SrAlSiH (P3m1, no. 156), (11-20)-oriented surface, 8.4 Å thick film by GGA-PBEsol => specific surface energy 1.04 J m⁻²
BaPdCl4 (Pbcn), (010) surface, 12.4 Å film by r²SCAN => calculated band-gap energy 1.63 eV
Sc4Ir2Pt (R-3m, no. 166), neutral vacant Sc site (13-fold site), 28-atom supercell, elemental reference states by GGA-PBEsol => E_f 3.64 eV
MoN (P63/mmc), Lu substituting for Mo (site 1 of 2), 6.25% Lu by r²SCAN => lattice constant a 2.863 angstrom, unit-cell parameter c 11.43 angstrom, average distance from the impurity site to the 6 nearest atoms 2.284 angstrom, relative change in volume per atom 1.555 %
Zr3C2S (P63/mmc, no. 194), Si atom occupying a C lattice site, substitution level 1/16 by DFT-LDA => N(E) within ~0.4 eV of EF 0.225 states/eV per atom
Au2SnSb (R-3m, no. 166) by r2SCAN+SOC => N(E) within ~0.2 eV of EF 0.460 states/eV per atom, ⟨vF⟩ 9.868 10⁵ m/s
CdTaNbO6 (Cm) by GGA-PBEsol (remark: doubtful) => conduction-band effective mass 1.62 m_0
SrYBS4 (P21/m), neutral S vacancy (site 2 of 3), 28-atom cell, from the pure elements by HSE (remark: doubtful: it includes the strain energy of another functional's geometry) => E_f 3.91 eV
CaMg8Cu4 (C2/m), neutral H interstitial, 26-atom cell, from the pure elements by r²SCAN => E_f -0.35 eV
BaSrInGaO5 (Cm) by GGA-PBEsol => mean atomic volume 15.1 Å3/atom
Co3Al2Si (P4/mmm) by rMS-RPBEl => N(E) within ~0.4 eV of EF 0.320 states/eV per atom, spin polarization near the Fermi level 52.64 %, largest local magnetic moment (spin contribution) 0.642 μ_B
M'-type gadolinium orthotantalate, Hf atom occupying a Ta lattice site, with 25% hafnium by GGA-PBEsol => calculated maximum bandgap in the neighbourhood of the Fermi energy 3.291 eV, calculated energy gap between occupied and unoccupied states 0.000 eV
Ta2NbB6 (P-31m, no. 162) by r²SCAN => lattice constant a 5.355 angstrom, unit-cell parameter c 3.317 angstrom
SrAg6As2 (P4/mmm, no. 123), In atom occupying an Ag lattice site (site 1 of 3), substitution level 1/24 by r²SCAN => ΔE_sub -0.36 eV
Ti4PdS8 (I-4m2, no. 119) by r²SCAN => formation enthalpy -1.40 eV/atom
Fe3CoNi (P4mm, no. 99), (110)-oriented surface, 6.9 Å thick film by EAM (force field) => specific surface energy 1.71 J m⁻²
cobalt phosphoselenide (Pca21, no. 29) by HISS (remark: doubtful) => mh* (harmonic average over directions) 0.314 m_0
Sc2ZrCo3 (P4/mmm), Ta substituting for Sc, 1 in 8 by r²SCAN => lattice constant a 3.163 angstrom, unit-cell parameter c 9.466 angstrom, average distance from the impurity site to the 14 nearest atoms 2.868 angstrom, relative change in volume per atom -0.661 %
SrIr4Zn8 (C2/m, no. 12), neutral N interstitial defect, 26 atoms per supercell by MS-PBEl => N(E) within ~0.4 eV of EF 0.414 states/eV per atom
LaIr2Ga2 (P4/nmm, no. 129), (100)-oriented surface, 8.5 Å thick film by MS-PBEl (remark: doubtful: it includes the strain energy of another functional's geometry) => specific surface energy 1.44 J m⁻²
Mg4Y3Cu2 (C2/m, no. 12), (100)-oriented surface, 7.7 Å thick film by DFT-LDA (remark: doubtful) => N(E) within ~0.2 eV of EF 1.010 states/eV per atom
NaIBr2 (P63/mmc, no. 194), (11-20)-oriented surface, 4.6 Å thick film by HSE => specific surface energy 0.05 J m⁻²
TaAu5 (C2/m), (110) surface, 5.6 Å film by GGA-PBEsol => calculated band-gap energy 0.00 eV
BaCaAl4Se4Te4 (C222, no. 21) by DFT-LDA (remark: doubtful: it includes the strain energy of another functional's geometry) => ΔE_mix vs. Cccm BaAl2Se2Te2 and Cccm CaAl2Se2Te2 2.136 meV/atom
TaNbW2 (Fm-3m, no. 225), (110)-oriented surface, 4.5 Å thick film by r²SCAN => specific surface energy 3.03 J m⁻²
SrNi4O8 (R-3m), F substituting for O (site 2 of 2), 1 in 16 by GGA-PBEsol => lattice constant a 5.650 angstrom, unit-cell parameter c 17.62 angstrom, average distance from the impurity site to the 3 nearest atoms 2.217 angstrom, relative change in volume per atom 0.223 %
K2MgH3F (Immm), (010) surface, 10.1 Å film by HSE => calculated direct gap Eg,dir 3.300 eV
CaHgI2 (R-3m, no. 166), (11-20)-oriented surface, 11.0 Å thick film by HSE => valence band maximum below the vacuum level 6.02 eV
CaPt3P (Pm, no. 6), neutral vacant P site, 30 atoms per supercell by GGA-PBEsol => N(E) within ~0.4 eV of EF 0.347 states/eV per atom
NiBi4 (P4/nbm, no. 125), (100)-oriented surface, 6.5 Å thick film by GGA-PBEsol => specific surface energy 0.49 J m⁻²
In2PAs (P3m1, no. 156), Si atom occupying a P lattice site (site 3 of 4), substitution level 1/12 by GGA-PBEsol (remark: doubtful) => total spin moment ms of the cell 0.172 μ_B, largest local magnetic moment (spin contribution) 0.022 μ_B
MoCoNi2Si5 (Imm2, no. 44), (100)-oriented surface, 3.8 Å thick film by DFT-LDA => vacuum work function 4.85 eV